Within PBEsol+SOC, Hf3Ge2 [P4/mbm, tetragonal] is found to have a superconducting pairing gap of 0.035 meV, a superconducting London penetration depth of 68 nm, a coherence length ξ of 1500 nm, a γ (with electron-phonon mass enhancement) of 12 mJ/(K² mol of formula units), a D(EF) including both spins of 0.71 per eV per atom and a plasma energy ħω_p of 3.4 eV.